Simulation summary

Task: estimate the LDA result for a two-dimensional crystal of vanadium disulfide (VS2) (fixed NbS2 cell).
Answer: magnetic moment 0.25 Bohr magnetons per atom